Measurements on unstrained SnSe (orthorhombic, Pnma) find a smallest direct gap of 1.2 eV (300 K). LAK gives SnSe (Fm-3m) (on the lattice of BiSe) a calculated direct band gap of 0.265 eV.

revPBE gives 4H-GeC (input structure: variant 1 in space group P63mc) (remark: doubtful: it includes the strain energy of another functional's geometry) an E − E(R-3m) of -74.45 meV atom⁻¹.